Simulation summary

[PBEsol] PbSi2C2Sn (Imm2) (remark: doubtful: it includes the strain energy of another functional's geometry): heat of formation = 0.24 eV/atom
[MACE-MPA-0 (machine-learned potential)] GaAlP2 (F-43m): heat of formation = -0.53 eV/atom
[r2SCAN] ordered Si0.5Ge0.5 (P6_3/mmc) (remark: doubtful: it includes the strain energy of another functional's geometry): heat of formation = 0.47 eV/atom
[PBE] TeSi3O8 (C2) (remark: doubtful: it includes the strain energy of another functional's geometry): heat of formation = -2.24 eV/atom
[LDA] Au2ZnSnSe4 (Ama2) (remark: doubtful: it includes the strain energy of another functional's geometry): heat of formation = -0.03 eV/atom
[PBE] NiCl2, sheet: heat of formation = -0.71 eV/atom
[LDA] Ba2Ir2N3F3 (Fmm2) (remark: doubtful: it includes the strain energy of another functional's geometry): heat of formation = -1.45 eV/atom
[r2SCAN] Hf3SnO8 (I-42m) (remark: doubtful: it includes the strain energy of another functional's geometry): heat of formation = -3.36 eV/atom
[PBEsol] α-MnTe (P6_3/mmc), spins ferromagnetic: heat of formation = 0.02 eV/atom; vs experiment: MnTe (P63/mmc): formation enthalpy -26.6 kcal/mol (298 K, calorimetry)
[optB88-vdW] AuCu5Sn6 (P-3m1) (remark: doubtful: it includes the strain energy of another functional's geometry): heat of formation = -0.04 eV/atom
[rVV10] Ta2Si4C5 (R-3m): heat of formation = 0.01 eV/atom
[PBE] HfWO5 (Pmn21): heat of formation = -2.65 eV/atom
[PBE] ordered Ba0.5Sr0.5TiO3 (Amm2): heat of formation = -3.13 eV/atom
[PBE] In3V3As8 (Pm) (remark: doubtful): heat of formation = 0.02 eV/atom
[PET-MAD-S 1.6 (machine-learned potential)] Ag5CdSn2 (Pmm2): heat of formation = 0.02 eV/atom
[r2SCAN] Ta2NbMoP4 (Pm) (remark: doubtful: it includes the strain energy of another functional's geometry): heat of formation = -0.84 eV/atom